Simulation summary

formula, case, functional, remark, silicon–oxygen bond length [Å], length of the shortest silicon–nitrogen bond [Å], d_max(Si–N) [Å], d(Si–O_surf) [Å], "height along the surface normal, measured from the adsorbate-free slab's topmost heavy atom [Å]"
low-cristobalite SiO₂ (101) facet terminated by single silanols at 4.9/nm², "Si atom (in C4H13N2O3Si; bonded to O and 2 N, and to O of the surface) of the adsorbed product of the step O-SiH(NMe2)2* + O3 → O-Si(NMe2)2(OOOH)* (earlier: SiH(NMe2)3 binds at O-H and loses NMe2 as HNMe2), coverage = 0.61/nm2", r2SCAN+rVV10, the product may have lower forms, 1.67, 1.68, 1.73, 1.63, 1.6